* hydrophilite (CaCl2): DFT-PBEsol formation energy per atom -2.5 eV atom⁻¹; vs experimental value: formation enthalpy = -2.748 eV/atom (298 K)